When VNbO4 (space group Cmmm) (-0.5% biaxial strain in the (001) plane) is calculated with PBE, the magnetization M is 0.32 Bohr magnetons per atom.
We ran PET-MAD-S 1.6 (machine-learned potential) on GaAlPSb (space group P3m1) (lattice fixed to that of GaAlAsSb) and found that its K0 is 47 GPa.
We ran LDA on SnMoO5 (space group Amm2) (under an applied pressure of 10 GPa) and found that its volume is 12.9 Å³/atom.
We ran PBE on RbLaS2 (space group R-3m) (+2% biaxial strain in the (0001) plane) and found that its strain along the (0001) plane normal is -1.454 %.
We ran PET-OMat-S (machine-learned potential) on NbTa (space group P4/mmm) and found that its lowest optical-branch frequency at the BZ center (negative for an imaginary mode) is 100.9 cm-1.
We ran GFN1-xTB (tight binding) on In3AlN4 (space group Cm) (-1.5% biaxial strain parallel to (001)) and found that its strain energy per atom is 2.690 meV/atom and its average in-plane normal stress (+ tensile, − compressive) is -1.829 GPa.
We ran PBE on a sheet of GeSc2Se2Te2 and found that its average nearest-neighbor distance is 2.744 Å, its vertical distance between the top and bottom atoms is 10.81 Å, its lattice parameter a is 3.983 Å and its ⟨dNN⟩ (Sc site, 6-fold coordination) is 2.876 Å.
We ran LDA on PtFe (space group Pm-3m) (lattice fixed to that of NiFe) (remark: doubtful) and found that its magnetization M is 1.09 Bohr magnetons per atom. When unstrained PtFe (L1_0, P4/mmm) is measured, the saturation moment per atom is 1.7 μB (approximate value, magnetometry).